First-principles data

r2SCAN+rVV10 predicts that Li5BO4 in Cmcm has a net magnetization of 0.0 μ_B/atom. DFT (r2SCAN) gives SnInNaS4 in P4_122 a net magnetization of 0.0 μ_B/atom. DFT (r2SCAN) gives Li5SeS2 in C2/m a net magnetization of 0.0 μ_B/atom. DFT (r2SCAN) predicts that Li4Sr3Ge2N6 in C2/m has a net magnetization of 0.0 μ_B/atom. r2SCAN+rVV10 gives BaGe2S5 in P31m a net magnetization of 0.0 μ_B/atom. optB86b-vdW gives alpha-SnSe in Pnma a net magnetization of 0.0 μ_B/atom. r2SCAN+U gives Ni2Rb2F9 in Cm (remark: the magnetic order is undecided) a net magnetization of 0.1 μ_B/atom. HSEsol predicts that half-Heusler MgNaP has a net magnetization of 0.0 μ_B/atom.